crystal  symmetry  system  theory  result
HgNO3I  Pnma  sheet, 2 layers  rVV10  electron band mass 1.27 m₀
F₃InO₃Tl₂W  R3  -  DFT-r2SCAN  theoretical density 7.128 g/cm³; average nearest-neighbor distance 2.149 Å; lattice constant a 6.211 Å; c 17.00 Å; average distance between Tl and its 6 nearest neighbours 2.831 Å; average distance between In and its 6 nearest neighbours 2.734 Å
AuPd₄W  Pmmm  nickel incorporated on the palladium sublattice (next to 4 Au, 7 Pd and 1 W), sublattice concentration 1/24  DFT-HSE06  energy of substitution 0.7 eV
MnAl4  I4/m  -  PBEsol+SOC  density of states within about 0.2 eV of the Fermi energy 0.516 states/eV per atom; largest local spin magnetic moment μ_spin 1.438 Bohr magnetons; magnitude of the largest atomic orbital magnetic moment 0.017 Bohr magnetons